{"compound": "tetragonal Ag1 Zr5", "space_group": "#123", "method": "MS-PBEl", "heat of formation [eV atom⁻¹]": -0.05}
{"compound": "orthorhombic Ge2 Mo1 Si2 Ti1", "space_group": "#38", "system": "uniaxial strain ε = +2% along [001]", "method": "PBEsol", "near-Fermi-level density of states (DOS, window half-width ≈ 0.2 eV) [states/eV per atom]": 0.428, "strain energy per atom [meV/atom]": 5.327, "uniaxial tensile stress (negative in compression) [GPa]": 5.849}